Simulation summary

Formula & Space group & Case & Method & Remark & Result \\
\hline
Si(100)-(2×1) surface made up of H–Si–Si–NH2 dimers with all NH2 groups on one side of the row & - & band of the scissor of NH2 bonded to Si (3 modes per cell) at the reacting site before the step N-H* + SiMe3(NMe2) → N-SiMe3* + HNMe2, supercell cross-section 1.2 nm² & DFT (PBEsol) & - & harmonic wavenumber (intensity-weighted mean) 1501 cm-1 \\
pristine Ru(0001) slab & - & band of the antisymmetric N-H stretch of NH2 bonded to two Ru (one mode per cell) at the reacting site after the step NH3 → NH2* + H* (NH3 dissociates at a bond to H), supercell cross-section 1.0 nm² & r²SCAN+rVV10 & such values missed their lab check in r2SCAN+rVV10; the product may have lower forms & harmonic wavenumber 3493 cm-1; anharmonic wavenumber (Morse estimate) 3325 cm-1; harmonic wavenumber with D in place of H 2575 cm-1 \\
gaseous SiOCl2⁺ & - & doublet, cation of: dichlorooxosilicon & ωB97X-D3(BJ) & - & harmonic wavenumber (mode 1 of 6 in ascending order) 185 cm-1; harmonic wavenumber (mode 2 of 6 in ascending order) 200 cm-1; harmonic wavenumber (mode 3 of 6 in ascending order) 264 cm-1; harmonic wavenumber (mode 4 of 6 in ascending order) 536 cm-1; harmonic wavenumber (mode 5 of 6 in ascending order) 801 cm-1; harmonic wavenumber (mode 6 of 6 in ascending order) 1006 cm-1 \\
4H-SiC & - & Mg_Si defect, 4H polytype, charge -2, C3v symmetry, local vibrational mode: the 3rd highest of 4, mostly of atoms other than the defect's Mg, degenerate, in a phonon gap & RPBE at r²SCAN's lattice & its lab check passed, but had no case like this & harmonic wavenumber 694 cm-1 \\
α-quartz SiO2 & P3221 & B on Si's site next to B on Si's site, charge -1, C1 symmetry, local vibrational mode: the highest of 3, in a phonon gap & r2SCAN meta-GGA & its lab check passed, but had no case like this & harmonic wavenumber 932 cm-1; harmonic wavenumber (¹⁰B in place of ¹¹B at both of the defect's B) 953 cm-1; harmonic wavenumber (³⁰Si in place of ²⁸Si at a nearby Si) 928 cm-1 \\
β-Si3N4(0001) with 6.0 NH2/nm² and 6.0 NH/nm² & - & band of the antisymmetric Si-C stretch of CH3 bonded to Si (mixed with the rock of CH3 bonded to Si; skeletal bend at Si bonded to two C, Cl and N; one mode per cell) at the reacting site after the step N-H* + SiMe3Cl → N-SiMe2Cl* + CH4, supercell cross-section 1.5 nm² & HSE06-D3(BJ) & such values missed their lab check in r2SCAN+rVV10; the product may have lower forms & harmonic wavenumber 807 cm-1 \\
diamond-cubic Ge & Fd-3m & P_Ge-F_i complex, at the measured lattice, charge 0, C3v symmetry, local vibrational mode: the highest of 2, 2-fold degenerate & DFT (PBEsol) & the cell may be too small & harmonic wavenumber (64-site cell, one k-point) 331 cm-1 \\
hydroxylated m-HfO2(-111) with 2.3 terminal and 2.3 bridging OH groups per nm² & - & band of the rock of CH3 bonded to C (mixed with the twist of CH2 bonded to C and Zn; wag of CH2 bonded to C and Zn; the lower in wavenumber of 2 such; 2 modes per cell) at the reacting site after the step O-H* + ZnEt2 → O-ZnEt* + C2H6, supercell cross-section 1.3 nm² & rev-vdW-DF2 & such values missed their lab check in r2SCAN+rVV10; the product may have lower forms & harmonic wavenumber (intensity-weighted mean) 917 cm-1 \\